Ta(CH3)3Cl2* + H* → Ta(CH3)3Cl* + HCl* on the N-terminated ε-TaN(10-11) surface by optB88-vdW//rev-vdW-DF2 (remark: the same calculation in rev-vdW-DF2 missed its lab check; a much lower path may exist; only an estimate, as no saddle converged; a reactant or product has no intact minimum) => activation barrier from reactants adsorbed at infinite separation 2.74 eV
a-In-Zn-O (cation ratio In:Zn = 1:3), Zn atom (bonded to 4 O at 1.94 to 2.05 Å), sample 7, generated by quenching, no defect introduced by DFT (r2SCAN) (remark: such values missed their lab check; a learned potential made the glass; the sign means little, as η is near 1) => zinc-67 quadrupolar coupling C_Q -15.6 MHz, EFG asymmetry parameter η 0.98